Computed values

## OH-terminated α-cristobalite SiO2(101) with 4.9 single Si-OH groups per nm², band of the Si-Cl stretch of Cl bonded to Si (mixed with the skeletal bend at Si bonded to two C, Cl and O; one mode per cell) at the reacting site after the step O-H* + SiMe3Cl → O-SiMe2Cl* + CH4, cell covering 1.6 square nanometres
r²SCAN+rVV10 results
remark: the product may have lower forms
⟨d⟩ of the stretching bonds: 2.107 Å
Cartesian harmonic force constant k coupling the two atoms along their bond: 10.1 eV/Å²
relative weight of the specified vibration in the band: 63 %

## clean (2 × 1) Si(001) surface, band of the Si-Si stretch of SiH2 bonded to two Si (mixed with the motion of the slab's own bonds; the lower in wavenumber of 2 such; one mode per cell) at the reacting site after the step SiH2(g) → SiH2* (at the two atoms of one dimer (bare Si and bare Si)), cell covering 2.4 square nanometres
DFT-PBEsol results
remark: the product may have lower forms
⟨d⟩ of the stretching bonds: 2.329 Å

## amorphous Si3N4 with surface NH2 (4.3 nm⁻²) and NH (4.3 nm⁻²), band of the Si-N stretch of NH bonded to two Si (mixed with the rock of NH2 bonded to Si; bend of NH bonded to two Si; one mode per cell), cell covering 1.2 square nanometres
DFT-PBEsol results
remark: one small patch, and a learned potential made the glass
⟨d⟩ of the stretching bonds: 1.719 Å